According to DFT-HSE06, zinc silicon nitride (space group R3m) has a calculated band-gap energy of 2.1 eV.

At the DFT-HSE06 level, CdMn2SnO6 (cadmium manganese tin oxide) (space group R3) shows a calculated band-gap energy of 2.1 eV.

According to GW (G₀W₀@r²SCAN), GaBP2 (space group R3m) (+1% biaxial strain in the (0001) plane) has a calculated band-gap energy of 1.4 eV.

At the HSE12s level, V3PtN (vanadium platinum nitride) (space group Pm-3m) shows a calculated band-gap energy of 0.0 eV.

At the GLLB-SC level, body-centered tetragonal zinc oxide shows a calculated band-gap energy of 2.4 eV. Experiment gives ZnO (P63mc) a band gap of 3.3 eV (298 K).

At the HSE12s level, Hf2NbSe2Te4 (space group P3m1) (+1% uniaxial strain along [11-20]) shows a calculated band-gap energy of 0.0 eV.

At the LAK level, Mo6B2Ge (space group P312) shows a calculated band-gap energy of 0.0 eV.

According to r²SCAN+D3(BJ), intermetallic TaVWRu (space group P4mm) has a calculated band-gap energy of 0.0 eV.